Simulation summary

Formula, System, Functional, Remark, Piezoelectric constant e33 [C/m²], Piezoelectric constant e31 [C/m²], Piezoelectric constant e32 [C/m²], Piezoelectric constant e15 [C/m²], Piezoelectric constant e24 [C/m²]
6.25 cat% Sr-doped polar orthorhombic HfO2 (Pca21) with charge-compensating vacancies on 3.12% of the oxygen sites and dopants sequentially filling neighboring cation layers perpendicular to the c axis, "zero stress, Hf30Sr2O62 supercell, single domain, axis 1 ∥ long axis, axis 3 ∥ P (fluorite reference)", hybrid DFT (HSE06), not checked against measurements, -1.00, -1.36, -1.77, -0.25, 0.44